Calculated properties

Compound	Space group	System	Functional	Result	measured
Cd3Ag21Si7BO32	R3	-	r²SCAN	E_f -1.26 eV atom⁻¹	-
FeCo2	I4/mmm	-	r²SCAN	maximum local magnetic moment 2.99 μB; saturation magnetic polarisation J_s 2.26 T; unsigned degree of spin polarisation at E_F 58 %; ferromagnetic stabilization energy relative to the lowest competing magnetic order 239 meV per magnetic atom	-
TaScNiMgO6	R3	-	r2SCAN+U	net spin moment 0.00 μ_B/atom	-
Ru2Ba5O9I2	P6_3/mmc	-	r²SCAN	bulk modulus 40 GPa	-
Y2Ti(AsF6)4F6	C2/m	(001) surface	r²SCAN	surface formation energy 0.06 J/m^2	-
Zr2Ge	I4/mcm	-	PBEsol	net spin moment 0.00 μ_B/atom	-
Os3GdNaSi3	P4/nmm	-	r²SCAN	atomic volume 17.6 Å³/atom	-
ZnZrAsN	Pmmn	-	HSE06	calculated bandgap energy 0.72 eV	-
Ti2BP	P6_3/mmc	-	r²SCAN	shear modulus 104 GPa; Young's modulus 257 GPa	-
(10-10) WTaHf3Si3N surface	P-31m	-	r²SCAN	surface formation energy 2.26 J/m^2	-
Sc4Pt3GeO14	R-3m	neutral O vacancy defect, under oxygen-rich conditions	r²SCAN	E_form 2.51 eV	-
ReNb7Ta7RhO40	Cm	-	r2SCANh	calculated electronic band gap E_g with SOC included 2.11 eV; calculated density 4.76 g/cm3; decomposition energy (negative if stable) 95 meV/atom	-
(10-11) BeSi2C2 surface	P3m1	-	r²SCAN	surface formation energy 2.00 J/m^2	-
BeZn3Te4	Pmn2_1	-	r²SCAN	electronic part of the relative permittivity at the r²SCAN level 7.47	-
Sc6Ge7Br14Cl18	P3	-	r2SCAN+rVV10	atomic volume 29.0 Å³/atom	-
ReMoON3H2	Pm	-	r2SCAN+rVV10	E_f -0.74 eV atom⁻¹	-
Th4InTe3	Im-3m	-	r2SCAN+rVV10	calculated density 10.32 g/cm3; decomposition energy (negative if stable) 98 meV/atom; cohesive energy 5.36 eV atom⁻¹; density of states at the Fermi energy 0.63 per eV per atom	-
(221) A15 PtNb3 surface	-	-	r²SCAN	workfunction 3.95 eV	-
Al2CaAs2	R-3m	elements: metals	r2SCAN+rVV10	lowest antisite pair formation energy 3.68 eV	-
NbTcO4	Pbcn	(130) surface	RPBE	RPBE molecular adsorption energy of H2 -0.22 eV	-
Nb6Sr2OF16	I4/m	-	r²SCAN	bulk modulus 29 GPa	-
Ni5Co4Fe	Cmmm	-	r²SCAN	calculated density 9.02 g/cm3; decomposition energy (negative if stable) 22 meV/atom; cohesive energy 4.73 eV atom⁻¹; density of states at the Fermi energy 0.76 per eV per atom	-
(103) Ga2CoLa3 surface	P4/mmm	-	r²SCAN	workfunction 3.03 eV	-
AlWRu2	Fm-3m	spin polarisation off	r²SCAN	calculated density 12.15 g/cm3; cohesive energy 6.39 eV atom⁻¹; density of states at the Fermi energy 1.177 per eV per atom	-
Ru2PtGa4	I4/mmm	(110) surface	r²SCAN	surface formation energy 1.26 J/m^2	-
Ti3Sr2KON5	P4/nmm	-	r²SCAN	bulk modulus 111 GPa	-
Li2Mg2O3	R-3m	-	evGW0 from r2SCAN	evGW0 direct band gap 8.57 eV	-
Al2O3	R-3	-	r²SCAN	E_f -3.12 eV atom⁻¹	Al2O3 (Cr2O3 type, R-3c): formation enthalpy = -1674 kJ/mol (298 K)
Mo7TaGe4Si12	P4/mmm	-	r²SCAN	shear modulus 162 GPa; Young's modulus 381 GPa	-
(312) W2B surface	I4/mcm	-	r²SCAN	workfunction 4.57 eV	-
(110) Ta7C6 surface	I4/mmm	-	r²SCAN	workfunction 3.63 eV	-
Mn6Sn2B	P-62m	-	a learned potential, on slabs that it relaxed and DFT didn't	average surface energy of the equilibrium crystal shape from slabs relaxed with a machine-learned potential rather than DFT 1.43 J/m^2; percentage area of the dominant form in the equilibrium habit, from slabs optimised with a machine-learned interatomic potential and not DFT 36 %; flatness of the Wulff polyhedron based on surface slabs relaxed only with a machine-learned force field 1; elongation of the equilibrium crystal shape from slabs relaxed with a machine-learned potential rather than DFT 1.13; sphericity of the equilibrium crystal shape from slabs relaxed with a machine-learning potential rather than DFT 0.96	-